ordered Mg0.5Cd0.5Se [Pc, no. 7], at a temperature of 300 K
functional: r²SCAN+rVV10
cubic anharmonic force as a percentage of the harmonic force at classical thermal displacements: 24
percent of heat-carrying phonon scattering due to four-phonon processes: 14
percentage contribution of tunneling to thermal conductivity: 3

BK3P2 [C2/c, no. 15], at a temperature of 300 K
functional: r²SCAN+rVV10
cubic anharmonic force as a percentage of the harmonic force at classical thermal displacements: 23
percent of heat-carrying phonon scattering due to four-phonon processes: 18
percentage contribution of tunneling to thermal conductivity: 24

ScMoO4 [Pbcn], at 600 K
functional: r²SCAN+U
cubic anharmonic force as a percentage of the harmonic force at classical thermal displacements: 21
percent of heat-carrying phonon scattering due to four-phonon processes: 7
percentage contribution of tunneling to thermal conductivity: 26

CCsEr6I12 [R-3, no. 148], at a temperature of 300 K
functional: r²SCAN+rVV10
cubic anharmonic force as a percentage of the harmonic force at classical thermal displacements: 21
percent of heat-carrying phonon scattering due to four-phonon processes: 13
percentage contribution of tunneling to thermal conductivity: 15

GaAlP2 [R3m], at 600 K
functional: r²SCAN
cubic anharmonic force as a percentage of the harmonic force at classical thermal displacements: 22
percent of heat-carrying phonon scattering due to four-phonon processes: 12
percentage contribution of tunneling to thermal conductivity: 1

Y4GeO8 [Pnma], at 300 K
functional: r²SCAN
cubic anharmonic force as a percentage of the harmonic force at classical thermal displacements: 14
percent of heat-carrying phonon scattering due to four-phonon processes: 16
percentage contribution of tunneling to thermal conductivity: 16

potassium cadmium phosphide K4CdP2 [R-3m, no. 166], at a temperature of 300 K
functional: r²SCAN+rVV10
cubic anharmonic force as a percentage of the harmonic force at classical thermal displacements: 26
percent of heat-carrying phonon scattering due to four-phonon processes: 9
percentage contribution of tunneling to thermal conductivity: 9

Sr4SbAsO [I4mm], at 300 K
functional: r²SCAN+rVV10
cubic anharmonic force as a percentage of the harmonic force at classical thermal displacements: 17
percent of heat-carrying phonon scattering due to four-phonon processes: 12
percentage contribution of tunneling to thermal conductivity: 6